Relaxed structures from a DFT study of an adlayer of atomic B on Ir(100)

They can include metastable forms and reference structures, such as a clean host or a free molecule. Learned potentials proposed many of the starting structures, and made any amorphous part.

A slab (B24Ir80), relaxed in rev-vdW-DF2 with the first 48 atoms held:
104
Lattice="10.9144 0 0 0 10.9144 0 0 0 22.5" pbc="T T F"
Ir 0 0 6
Ir 2.729 0 6
Ir 5.457 0 6
Ir 8.186 0 6
Ir 0 2.729 6
Ir 2.729 2.729 6
Ir 5.457 2.729 6
Ir 8.186 2.729 6
Ir 0 5.457 6
Ir 2.729 5.457 6
Ir 5.457 5.457 6
Ir 8.186 5.457 6
Ir 0 8.186 6
Ir 2.729 8.186 6
Ir 5.457 8.186 6
Ir 8.186 8.186 6
Ir 1.364 1.364 7.929
Ir 4.093 1.364 7.929
Ir 6.822 1.364 7.929
Ir 9.55 1.364 7.929
Ir 1.364 4.093 7.929
Ir 4.093 4.093 7.929
Ir 6.822 4.093 7.929
Ir 9.55 4.093 7.929
Ir 1.364 6.822 7.929
Ir 4.093 6.822 7.929
Ir 6.822 6.822 7.929
Ir 9.55 6.822 7.929
Ir 1.364 9.55 7.929
Ir 4.093 9.55 7.929
Ir 6.822 9.55 7.929
Ir 9.55 9.55 7.929
Ir 0 0 9.859
Ir 2.729 0 9.859
Ir 5.457 0 9.859
Ir 8.186 0 9.859
Ir 0 2.729 9.859
Ir 2.729 2.729 9.859
Ir 5.457 2.729 9.859
Ir 8.186 2.729 9.859
Ir 0 5.457 9.859
Ir 2.729 5.457 9.859
Ir 5.457 5.457 9.859
Ir 8.186 5.457 9.859
Ir 0 8.186 9.859
Ir 2.729 8.186 9.859
Ir 5.457 8.186 9.859
Ir 8.186 8.186 9.859
Ir 6.799 4.088 11.748
Ir 4.082 9.548 11.733
Ir 6.839 1.347 11.83
Ir 1.351 1.378 11.8
Ir 4.097 1.374 11.818
Ir 1.369 6.802 11.787
Ir 4.074 6.814 11.775
Ir 6.82 6.811 11.782
Ir 9.579 6.777 11.785
Ir 6.843 9.541 11.822
Ir 9.544 9.522 11.828
Ir 4.066 4.101 11.868
Ir 9.553 4.062 11.853
Ir 1.377 9.552 11.887
Ir 9.567 1.332 11.955
Ir 1.338 4.094 12.027
B 8.133 2.786 12.814
B 0.007 8.174 12.779
B 2.767 2.675 12.889
B 2.736 5.521 12.867
B 8.184 10.85 12.853
B 10.901 2.705 12.963
B 1.35 0.146 13.431
B 6.708 3.867 13.801
B 9.869 6.593 13.842
Ir 5.529 8.063 13.843
B 3.949 9.467 13.799
Ir 5.496 0.072 13.92
B 3.879 1.5 13.926
B 3.872 6.74 13.903
Ir 8.306 8.148 13.938
B 1.477 9.363 14.043
B 9.576 1.283 14.097
B 1.257 4.107 14.198
Ir 8.207 5.338 14.403
Ir 5.449 5.389 14.579
Ir 8.099 2.619 14.939
Ir 5.368 2.661 14.864
Ir 0.045 8.095 14.94
Ir 8.099 10.767 14.964
Ir 2.781 10.913 14.962
Ir 10.823 2.689 15.116
Ir 2.672 2.757 15.104
Ir 2.718 5.442 15.073
Ir 2.817 8.159 15.059
Ir 10.898 10.844 15.068
Ir 10.885 5.413 15.21
B 6.266 9.59 15.261
B 6.602 1.204 15.432
B 6.939 6.601 15.402
B 9.415 9.273 15.364
B 9.337 4.139 15.605
B 1.341 1.307 15.721
B 4.214 4.147 15.663
B 6.743 8.152 15.73
B 1.393 6.803 15.851

A slab (B24Ir80), relaxed in rev-vdW-DF2 with the first 48 atoms held:
104
Lattice="10.9144 0 0 0 10.9144 0 0 0 22.5" pbc="T T F"
Ir 0 0 6
Ir 2.729 0 6
Ir 5.457 0 6
Ir 8.186 0 6
Ir 0 2.729 6
Ir 2.729 2.729 6
Ir 5.457 2.729 6
Ir 8.186 2.729 6
Ir 0 5.457 6
Ir 2.729 5.457 6
Ir 5.457 5.457 6
Ir 8.186 5.457 6
Ir 0 8.186 6
Ir 2.729 8.186 6
Ir 5.457 8.186 6
Ir 8.186 8.186 6
Ir 1.364 1.364 7.929
Ir 4.093 1.364 7.929
Ir 6.822 1.364 7.929
Ir 9.55 1.364 7.929
Ir 1.364 4.093 7.929
Ir 4.093 4.093 7.929
Ir 6.822 4.093 7.929
Ir 9.55 4.093 7.929
Ir 1.364 6.822 7.929
Ir 4.093 6.822 7.929
Ir 6.822 6.822 7.929
Ir 9.55 6.822 7.929
Ir 1.364 9.55 7.929
Ir 4.093 9.55 7.929
Ir 6.822 9.55 7.929
Ir 9.55 9.55 7.929
Ir 0 0 9.859
Ir 2.729 0 9.859
Ir 5.457 0 9.859
Ir 8.186 0 9.859
Ir 0 2.729 9.859
Ir 2.729 2.729 9.859
Ir 5.457 2.729 9.859
Ir 8.186 2.729 9.859
Ir 0 5.457 9.859
Ir 2.729 5.457 9.859
Ir 5.457 5.457 9.859
Ir 8.186 5.457 9.859
Ir 0 8.186 9.859
Ir 2.729 8.186 9.859
Ir 5.457 8.186 9.859
Ir 8.186 8.186 9.859
Ir 4.059 1.332 11.792
Ir 6.819 1.362 11.83
Ir 4.075 4.087 11.834
Ir 6.824 4.128 11.777
Ir 9.575 4.086 11.827
Ir 6.821 6.831 11.785
Ir 1.389 6.851 11.848
Ir 4.09 9.521 11.758
Ir 6.829 9.565 11.833
Ir 1.331 1.393 11.858
Ir 4.11 6.782 11.853
Ir 9.569 6.791 11.914
Ir 9.57 9.542 11.913
Ir 9.55 1.348 11.977
Ir 1.346 4.13 11.975
Ir 1.402 9.56 11.996
B 2.753 2.705 12.843
B 8.137 2.792 12.79
B 2.739 5.5 12.888
B 0.002 8.119 12.92
B 8.147 8.143 12.866
B 2.832 8.205 12.929
B 0.055 10.893 12.926
B 10.902 2.802 12.959
B 3.567 1.203 13.81
B 7.174 4.229 13.831
Ir 5.438 8.15 13.761
Ir 5.323 10.911 13.938
Ir 5.441 2.736 13.954
Ir 5.499 5.52 13.986
B 9.716 1.521 14.102
B 9.494 6.749 14.065
Ir 8.235 10.885 14.096
B 1.337 4.177 14.155
B 1.494 9.622 14.191
B 6.684 1.244 14.768
Ir 8.138 2.713 14.939
Ir 2.806 5.483 14.948
Ir 2.815 2.765 14.981
Ir 2.879 8.23 15.004
Ir 7.996 8.232 14.967
Ir 10.873 8.222 15.024
Ir 0.017 0.044 15.068
B 4.402 4.154 15.052
Ir 8.088 5.532 15.092
Ir 10.895 5.513 15.106
Ir 0.023 2.798 15.181
B 6.393 9.656 15.186
Ir 2.829 10.896 15.231
B 4.603 9.465 15.443
B 9.376 9.661 15.382
B 6.3 6.77 15.518
B 1.434 6.874 15.611
B 1.463 1.395 15.812
B 9.481 4.202 15.807
B 5.795 8.266 15.955

A slab (B24Ir80), relaxed in rev-vdW-DF2 with the first 48 atoms held:
104
Lattice="10.9144 0 0 0 10.9144 0 0 0 22.5" pbc="T T F"
Ir 0 0 6
Ir 2.729 0 6
Ir 5.457 0 6
Ir 8.186 0 6
Ir 0 2.729 6
Ir 2.729 2.729 6
Ir 5.457 2.729 6
Ir 8.186 2.729 6
Ir 0 5.457 6
Ir 2.729 5.457 6
Ir 5.457 5.457 6
Ir 8.186 5.457 6
Ir 0 8.186 6
Ir 2.729 8.186 6
Ir 5.457 8.186 6
Ir 8.186 8.186 6
Ir 1.364 1.364 7.929
Ir 4.093 1.364 7.929
Ir 6.822 1.364 7.929
Ir 9.55 1.364 7.929
Ir 1.364 4.093 7.929
Ir 4.093 4.093 7.929
Ir 6.822 4.093 7.929
Ir 9.55 4.093 7.929
Ir 1.364 6.822 7.929
Ir 4.093 6.822 7.929
Ir 6.822 6.822 7.929
Ir 9.55 6.822 7.929
Ir 1.364 9.55 7.929
Ir 4.093 9.55 7.929
Ir 6.822 9.55 7.929
Ir 9.55 9.55 7.929
Ir 0 0 9.859
Ir 2.729 0 9.859
Ir 5.457 0 9.859
Ir 8.186 0 9.859
Ir 0 2.729 9.859
Ir 2.729 2.729 9.859
Ir 5.457 2.729 9.859
Ir 8.186 2.729 9.859
Ir 0 5.457 9.859
Ir 2.729 5.457 9.859
Ir 5.457 5.457 9.859
Ir 8.186 5.457 9.859
Ir 0 8.186 9.859
Ir 2.729 8.186 9.859
Ir 5.457 8.186 9.859
Ir 8.186 8.186 9.859
Ir 6.844 1.361 11.748
Ir 4.125 1.368 11.81
Ir 4.082 4.106 11.827
Ir 6.805 4.103 11.777
Ir 9.549 4.084 11.836
Ir 6.82 6.823 11.791
Ir 4.103 9.545 11.843
Ir 6.828 9.598 11.797
Ir 1.336 1.386 11.861
Ir 9.532 1.361 11.945
Ir 1.385 6.831 11.859
Ir 4.14 6.79 11.895
Ir 9.567 6.79 11.885
Ir 9.536 9.539 11.93
Ir 1.346 4.128 11.957
Ir 1.364 9.549 11.954
B 2.766 2.699 12.819
B 8.106 2.753 12.815
B 8.101 8.193 12.834
B 10.883 0.021 12.894
B 10.891 2.797 12.931
B 2.752 5.479 12.881
B 2.784 8.123 12.896
B 10.886 8.105 12.918
B 4.271 1.784 13.827
B 6.985 3.965 13.863
Ir 5.599 8.164 13.859
Ir 2.648 0.198 13.987
Ir 5.732 0.19 13.99
Ir 5.471 5.472 13.98
B 9.658 6.733 14.037
B 9.609 1.334 14.095
B 1.362 4.228 14.136
B 1.284 9.412 14.085
B 4.201 9.689 14.074
Ir 8.172 5.447 14.798
Ir 2.829 2.834 14.936
Ir 8.174 8.156 14.902
Ir 2.834 8.323 14.949
Ir 8.251 2.688 14.975
Ir 0.054 2.754 15.045
Ir 5.569 2.825 14.955
Ir 2.803 5.591 14.976
Ir 0.042 10.899 15.03
Ir 10.912 8.167 15.124
Ir 8.21 10.884 15.085
Ir 0.031 5.479 15.174
B 1.557 1.316 15.401
B 4.337 4.372 15.389
B 6.557 6.685 15.443
B 6.46 9.626 15.404
B 6.779 1.304 15.578
B 9.486 4.164 15.708
B 1.432 6.876 15.789
B 9.517 9.524 15.788
B 6.165 8.157 15.994

A slab (B24Ir80), relaxed in rev-vdW-DF2 with the first 48 atoms held:
104
Lattice="10.9144 0 0 0 10.9144 0 0 0 22.5" pbc="T T F"
Ir 0 0 6
Ir 2.729 0 6
Ir 5.457 0 6
Ir 8.186 0 6
Ir 0 2.729 6
Ir 2.729 2.729 6
Ir 5.457 2.729 6
Ir 8.186 2.729 6
Ir 0 5.457 6
Ir 2.729 5.457 6
Ir 5.457 5.457 6
Ir 8.186 5.457 6
Ir 0 8.186 6
Ir 2.729 8.186 6
Ir 5.457 8.186 6
Ir 8.186 8.186 6
Ir 1.364 1.364 7.929
Ir 4.093 1.364 7.929
Ir 6.822 1.364 7.929
Ir 9.55 1.364 7.929
Ir 1.364 4.093 7.929
Ir 4.093 4.093 7.929
Ir 6.822 4.093 7.929
Ir 9.55 4.093 7.929
Ir 1.364 6.822 7.929
Ir 4.093 6.822 7.929
Ir 6.822 6.822 7.929
Ir 9.55 6.822 7.929
Ir 1.364 9.55 7.929
Ir 4.093 9.55 7.929
Ir 6.822 9.55 7.929
Ir 9.55 9.55 7.929
Ir 0 0 9.859
Ir 2.729 0 9.859
Ir 5.457 0 9.859
Ir 8.186 0 9.859
Ir 0 2.729 9.859
Ir 2.729 2.729 9.859
Ir 5.457 2.729 9.859
Ir 8.186 2.729 9.859
Ir 0 5.457 9.859
Ir 2.729 5.457 9.859
Ir 5.457 5.457 9.859
Ir 8.186 5.457 9.859
Ir 0 8.186 9.859
Ir 2.729 8.186 9.859
Ir 5.457 8.186 9.859
Ir 8.186 8.186 9.859
Ir 4.094 1.373 11.846
Ir 6.846 1.365 11.826
Ir 4.078 4.114 11.849
Ir 6.809 4.099 11.757
Ir 9.554 4.06 11.843
Ir 1.374 6.812 11.784
Ir 4.087 6.838 11.776
Ir 6.83 6.805 11.771
Ir 9.56 6.779 11.842
Ir 6.808 9.528 11.824
Ir 4.094 9.574 11.777
Ir 1.345 1.376 11.895
Ir 9.565 9.559 11.858
Ir 1.349 4.115 12.013
Ir 1.376 9.541 11.956
Ir 9.556 1.351 12.06
B 10.912 8.105 12.82
B 2.786 2.742 12.879
B 8.107 2.817 12.864
B 2.76 5.542 12.86
B 8.064 10.82 12.881
B 2.775 10.862 12.858
B 10.901 2.814 12.995
B 0.032 10.895 12.969
B 6.878 4.048 13.839
B 4 1.54 13.937
B 9.908 6.619 13.92
B 3.928 6.788 13.886
Ir 5.476 8.207 13.866
Ir 5.547 0.074 14.019
Ir 8.385 8.206 14.013
B 1.532 9.486 14.12
B 9.569 1.318 14.238
B 1.308 4.158 14.192
Ir 8.283 5.44 14.679
Ir 5.535 5.49 14.663
Ir 5.463 2.768 14.765
Ir 2.892 0.014 14.971
Ir 8.156 2.705 15.016
Ir 0.118 8.124 14.974
Ir 8.163 10.843 14.963
Ir 2.75 2.79 15.054
Ir 2.791 5.485 15.056
Ir 2.897 8.201 15.059
B 4.499 9.542 15.067
Ir 0.058 10.838 15.09
Ir 10.902 2.716 15.153
Ir 0.077 5.452 15.27
B 6.838 7.715 15.266
B 6.636 1.251 15.372
B 9.46 9.324 15.373
B 1.442 1.345 15.636
B 4.271 4.166 15.615
B 9.481 4.161 15.707
B 6.914 6.219 15.91
B 1.508 6.859 15.878

A slab (B28Ir80), relaxed in rev-vdW-DF2 with the first 48 atoms held:
108
Lattice="10.9144 0 0 0 10.9144 0 0 0 22.5" pbc="T T F"
Ir 0 0 6
Ir 2.729 0 6
Ir 5.457 0 6
Ir 8.186 0 6
Ir 0 2.729 6
Ir 2.729 2.729 6
Ir 5.457 2.729 6
Ir 8.186 2.729 6
Ir 0 5.457 6
Ir 2.729 5.457 6
Ir 5.457 5.457 6
Ir 8.186 5.457 6
Ir 0 8.186 6
Ir 2.729 8.186 6
Ir 5.457 8.186 6
Ir 8.186 8.186 6
Ir 1.364 1.364 7.929
Ir 4.093 1.364 7.929
Ir 6.822 1.364 7.929
Ir 9.55 1.364 7.929
Ir 1.364 4.093 7.929
Ir 4.093 4.093 7.929
Ir 6.822 4.093 7.929
Ir 9.55 4.093 7.929
Ir 1.364 6.822 7.929
Ir 4.093 6.822 7.929
Ir 6.822 6.822 7.929
Ir 9.55 6.822 7.929
Ir 1.364 9.55 7.929
Ir 4.093 9.55 7.929
Ir 6.822 9.55 7.929
Ir 9.55 9.55 7.929
Ir 0 0 9.859
Ir 2.729 0 9.859
Ir 5.457 0 9.859
Ir 8.186 0 9.859
Ir 0 2.729 9.859
Ir 2.729 2.729 9.859
Ir 5.457 2.729 9.859
Ir 8.186 2.729 9.859
Ir 0 5.457 9.859
Ir 2.729 5.457 9.859
Ir 5.457 5.457 9.859
Ir 8.186 5.457 9.859
Ir 0 8.186 9.859
Ir 2.729 8.186 9.859
Ir 5.457 8.186 9.859
Ir 8.186 8.186 9.859
Ir 1.356 4.058 11.723
Ir 4.107 6.813 11.742
Ir 6.813 6.804 11.734
Ir 1.375 9.579 11.746
Ir 1.354 1.356 11.798
Ir 4.089 1.357 11.75
Ir 6.815 1.371 11.799
Ir 4.11 4.096 11.778
Ir 6.803 4.095 11.796
Ir 9.533 4.061 11.754
Ir 1.37 6.829 11.799
Ir 9.562 6.832 11.785
Ir 4.097 9.561 11.776
Ir 6.838 9.564 11.779
Ir 9.552 9.601 11.753
Ir 9.551 1.391 11.851
B 10.905 0.027 12.794
Ir 2.683 2.716 13.67
Ir 5.509 8.201 13.696
Ir 2.727 0.005 13.801
Ir 5.495 -0.001 13.82
Ir 0 5.154 13.8
Ir 8.131 5.434 13.829
Ir 2.796 8.217 13.848
Ir 8.212 8.23 13.833
Ir 0.06 8.439 13.81
Ir 5.444 2.72 13.922
Ir 8.15 2.695 13.923
Ir 2.747 5.393 13.872
B 9.732 6.8 14.049
Ir 8.228 0.002 14.089
Ir 5.436 5.423 14.086
B 1.23 6.806 14.094
Ir 10.842 2.519 14.173
B 1.379 3.983 14.928
B 4.047 3.983 14.94
B 3.91 6.753 14.945
B 6.902 6.909 14.903
B 9.45 9.443 14.947
Ir 0.043 10.811 14.902
B 6.805 9.608 14.998
B 6.962 1.304 15.126
B 6.726 4.072 15.082
B 9.617 4.115 15.069
B 1.678 9.492 15.098
B 9.141 1.494 15.384
B 3.952 0.342 15.595
B 2.571 1.51 15.571
B 5.467 1.253 15.708
B 8.17 4.139 15.742
B 5.413 6.943 15.713
B 4.148 2.274 15.769
B 2.771 3.25 15.849
B 4.364 8.245 15.762
B 3.333 9.565 15.816
B 1.188 2.555 15.931
B 6.116 8.413 15.869
B 10.538 1.617 16.214
B 2.282 10.739 16.299
B 1.119 0.954 16.538

A slab (B28Ir80), relaxed in rev-vdW-DF2 with the first 48 atoms held:
108
Lattice="10.9144 0 0 0 10.9144 0 0 0 22.5" pbc="T T F"
Ir 0 0 6
Ir 2.729 0 6
Ir 5.457 0 6
Ir 8.186 0 6
Ir 0 2.729 6
Ir 2.729 2.729 6
Ir 5.457 2.729 6
Ir 8.186 2.729 6
Ir 0 5.457 6
Ir 2.729 5.457 6
Ir 5.457 5.457 6
Ir 8.186 5.457 6
Ir 0 8.186 6
Ir 2.729 8.186 6
Ir 5.457 8.186 6
Ir 8.186 8.186 6
Ir 1.364 1.364 7.929
Ir 4.093 1.364 7.929
Ir 6.822 1.364 7.929
Ir 9.55 1.364 7.929
Ir 1.364 4.093 7.929
Ir 4.093 4.093 7.929
Ir 6.822 4.093 7.929
Ir 9.55 4.093 7.929
Ir 1.364 6.822 7.929
Ir 4.093 6.822 7.929
Ir 6.822 6.822 7.929
Ir 9.55 6.822 7.929
Ir 1.364 9.55 7.929
Ir 4.093 9.55 7.929
Ir 6.822 9.55 7.929
Ir 9.55 9.55 7.929
Ir 0 0 9.859
Ir 2.729 0 9.859
Ir 5.457 0 9.859
Ir 8.186 0 9.859
Ir 0 2.729 9.859
Ir 2.729 2.729 9.859
Ir 5.457 2.729 9.859
Ir 8.186 2.729 9.859
Ir 0 5.457 9.859
Ir 2.729 5.457 9.859
Ir 5.457 5.457 9.859
Ir 8.186 5.457 9.859
Ir 0 8.186 9.859
Ir 2.729 8.186 9.859
Ir 5.457 8.186 9.859
Ir 8.186 8.186 9.859
Ir 4.08 1.358 11.746
Ir 1.367 4.067 11.709
Ir 9.543 4.06 11.742
Ir 4.107 6.817 11.742
Ir 6.818 6.79 11.747
Ir 1.368 9.595 11.749
Ir 1.333 1.371 11.814
Ir 6.81 1.368 11.794
Ir 4.115 4.1 11.776
Ir 6.814 4.088 11.807
Ir 1.371 6.848 11.799
Ir 9.557 6.825 11.791
Ir 4.09 9.56 11.772
Ir 6.83 9.556 11.779
Ir 9.56 9.592 11.75
Ir 9.543 1.38 11.853
B 10.902 0.036 12.846
Ir 2.693 2.743 13.66
Ir 5.5 8.191 13.702
Ir 2.684 0.031 13.807
Ir 0.052 5.188 13.752
Ir 8.205 8.196 13.82
Ir 0.042 8.494 13.832
Ir 5.441 10.897 13.814
Ir 8.13 2.609 13.88
Ir 5.433 2.704 13.931
Ir 2.764 5.424 13.866
Ir 8.165 5.416 13.939
Ir 2.79 8.252 13.863
Ir 8.162 10.872 13.913
Ir 5.454 5.422 14.103
B 9.77 6.824 14.052
B 1.232 6.855 14.084
Ir 10.849 2.54 14.174
B 1.404 4.01 14.91
B 4.062 3.998 14.94
B 9.595 4.141 14.879
B 3.919 6.774 14.943
B 6.91 6.916 14.941
B 9.365 9.53 14.915
B 6.819 9.598 14.971
Ir 10.895 10.861 14.964
B 6.961 1.23 15.052
B 6.703 4.033 15.072
B 1.631 9.512 15.102
B 3.947 0.336 15.582
B 2.591 1.526 15.553
B 5.489 1.227 15.701
B 8.159 3.948 15.738
B 5.411 6.961 15.726
B 4.18 2.239 15.786
B 9.287 2.687 15.835
B 2.822 3.257 15.849
B 4.359 8.263 15.782
B 3.308 9.572 15.834
B 1.25 2.597 15.932
B 6.11 8.436 15.871
B 10.542 1.708 16.216
B 2.244 10.755 16.27
B 1.116 1.011 16.531

A slab (B28Ir80), relaxed in rev-vdW-DF2 with the first 48 atoms held:
108
Lattice="10.9144 0 0 0 10.9144 0 0 0 22.5" pbc="T T F"
Ir 0 0 6
Ir 2.729 0 6
Ir 5.457 0 6
Ir 8.186 0 6
Ir 0 2.729 6
Ir 2.729 2.729 6
Ir 5.457 2.729 6
Ir 8.186 2.729 6
Ir 0 5.457 6
Ir 2.729 5.457 6
Ir 5.457 5.457 6
Ir 8.186 5.457 6
Ir 0 8.186 6
Ir 2.729 8.186 6
Ir 5.457 8.186 6
Ir 8.186 8.186 6
Ir 1.364 1.364 7.929
Ir 4.093 1.364 7.929
Ir 6.822 1.364 7.929
Ir 9.55 1.364 7.929
Ir 1.364 4.093 7.929
Ir 4.093 4.093 7.929
Ir 6.822 4.093 7.929
Ir 9.55 4.093 7.929
Ir 1.364 6.822 7.929
Ir 4.093 6.822 7.929
Ir 6.822 6.822 7.929
Ir 9.55 6.822 7.929
Ir 1.364 9.55 7.929
Ir 4.093 9.55 7.929
Ir 6.822 9.55 7.929
Ir 9.55 9.55 7.929
Ir 0 0 9.859
Ir 2.729 0 9.859
Ir 5.457 0 9.859
Ir 8.186 0 9.859
Ir 0 2.729 9.859
Ir 2.729 2.729 9.859
Ir 5.457 2.729 9.859
Ir 8.186 2.729 9.859
Ir 0 5.457 9.859
Ir 2.729 5.457 9.859
Ir 5.457 5.457 9.859
Ir 8.186 5.457 9.859
Ir 0 8.186 9.859
Ir 2.729 8.186 9.859
Ir 5.457 8.186 9.859
Ir 8.186 8.186 9.859
Ir 4.095 1.361 11.748
Ir 1.345 4.078 11.729
Ir 4.093 6.817 11.749
Ir 6.826 6.811 11.74
Ir 1.366 1.345 11.774
Ir 6.816 1.372 11.788
Ir 9.536 1.391 11.834
Ir 4.118 4.106 11.76
Ir 6.82 4.122 11.83
Ir 9.536 4.079 11.765
Ir 1.382 6.818 11.777
Ir 9.55 6.83 11.762
Ir 1.365 9.508 11.817
Ir 4.09 9.564 11.775
Ir 6.822 9.577 11.772
Ir 9.536 9.556 11.794
B 10.908 0.019 12.662
Ir 2.695 2.713 13.617
Ir 0.039 5.37 13.733
Ir 5.481 8.221 13.674
Ir 5.5 0.005 13.833
Ir 5.45 2.721 13.79
Ir 8.136 2.762 13.85
Ir 2.744 10.898 13.794
Ir 2.727 5.411 13.932
Ir 8.165 5.482 13.888
Ir 2.723 8.148 13.915
Ir 8.17 8.231 13.851
Ir 10.835 2.63 14.033
Ir 5.46 5.426 13.982
Ir 0.024 8.191 13.998
Ir 8.206 0.048 14.068
Ir 0.073 10.827 14.741
B 1.363 4.007 14.792
B 9.475 6.89 14.79
B 9.475 9.494 14.815
B 4.151 4.012 14.877
B 3.984 6.751 14.89
B 6.879 6.828 14.893
B 9.403 3.994 14.971
B 1.458 6.735 15.004
B 6.801 9.645 14.986
B 7.011 1.486 15.13
B 1.69 9.528 15.094
B 9.053 1.588 15.353
B 2.591 1.554 15.515
B 3.996 0.4 15.568
B 5.488 1.35 15.642
B 9.678 5.431 15.648
B 4.151 2.361 15.69
B 2.77 3.336 15.744
B 0.001 6.586 15.681
B 5.42 6.938 15.722
B 4.398 8.273 15.701
B 1.192 2.598 15.804
B 6.185 8.384 15.809
B 3.368 9.601 15.786
B 10.537 1.612 16.049
B 2.345 10.803 16.251
B 1.123 0.99 16.405

A slab (B28Ir80), relaxed in rev-vdW-DF2 with the first 48 atoms held:
108
Lattice="10.9144 0 0 0 10.9144 0 0 0 22.5" pbc="T T F"
Ir 0 0 6
Ir 2.729 0 6
Ir 5.457 0 6
Ir 8.186 0 6
Ir 0 2.729 6
Ir 2.729 2.729 6
Ir 5.457 2.729 6
Ir 8.186 2.729 6
Ir 0 5.457 6
Ir 2.729 5.457 6
Ir 5.457 5.457 6
Ir 8.186 5.457 6
Ir 0 8.186 6
Ir 2.729 8.186 6
Ir 5.457 8.186 6
Ir 8.186 8.186 6
Ir 1.364 1.364 7.929
Ir 4.093 1.364 7.929
Ir 6.822 1.364 7.929
Ir 9.55 1.364 7.929
Ir 1.364 4.093 7.929
Ir 4.093 4.093 7.929
Ir 6.822 4.093 7.929
Ir 9.55 4.093 7.929
Ir 1.364 6.822 7.929
Ir 4.093 6.822 7.929
Ir 6.822 6.822 7.929
Ir 9.55 6.822 7.929
Ir 1.364 9.55 7.929
Ir 4.093 9.55 7.929
Ir 6.822 9.55 7.929
Ir 9.55 9.55 7.929
Ir 0 0 9.859
Ir 2.729 0 9.859
Ir 5.457 0 9.859
Ir 8.186 0 9.859
Ir 0 2.729 9.859
Ir 2.729 2.729 9.859
Ir 5.457 2.729 9.859
Ir 8.186 2.729 9.859
Ir 0 5.457 9.859
Ir 2.729 5.457 9.859
Ir 5.457 5.457 9.859
Ir 8.186 5.457 9.859
Ir 0 8.186 9.859
Ir 2.729 8.186 9.859
Ir 5.457 8.186 9.859
Ir 8.186 8.186 9.859
Ir 4.085 1.356 11.742
Ir 1.347 4.057 11.737
Ir 9.544 4.065 11.737
Ir 4.111 6.815 11.737
Ir 6.82 6.81 11.737
Ir 1.342 1.342 11.815
Ir 6.821 1.346 11.771
Ir 9.559 1.368 11.836
Ir 4.1 4.113 11.766
Ir 6.802 4.095 11.784
Ir 1.361 6.818 11.8
Ir 9.56 6.84 11.808
Ir 1.384 9.591 11.769
Ir 4.098 9.56 11.778
Ir 6.843 9.561 11.779
Ir 9.543 9.602 11.782
B 10.9 0.038 12.908
Ir 2.704 2.718 13.642
Ir 8.128 2.722 13.695
Ir 5.474 8.228 13.674
Ir 5.527 0.017 13.78
Ir 5.44 2.744 13.823
Ir 8.149 5.423 13.844
Ir 0.036 8.488 13.788
Ir 2.777 0.006 13.872
Ir 10.862 5.089 13.853
Ir 2.727 5.382 13.886
Ir 2.756 8.187 13.862
B 1.13 6.785 14.043
Ir 8.209 8.243 13.955
Ir 8.231 0.082 14.098
Ir 10.876 2.424 14.139
Ir 5.437 5.449 14.125
B 9.78 6.814 14.063
B 9.431 3.887 14.949
B 1.372 3.975 14.92
B 4.117 3.987 14.95
B 3.912 6.758 14.925
B 6.962 6.776 14.921
B 9.443 9.575 14.944
B 6.78 4.086 15.006
B 6.809 9.784 15.026
B 1.747 9.482 15.099
Ir 0.116 10.801 15.052
B 5.811 1.363 15.495
B 2.69 1.502 15.541
B 7.518 1.548 15.549
B 4.248 0.382 15.568
B 4.169 8.323 15.577
B 6.64 8.303 15.645
B 4.288 2.206 15.668
B 5.417 7.131 15.655
B 2.879 3.239 15.801
B 1.323 2.581 15.919
B 7.912 3.347 15.886
B 3.535 9.797 16.015
B 9.168 2.384 16.062
B 10.654 1.723 16.208
B 2.107 10.626 16.369
B 1.213 1.034 16.578
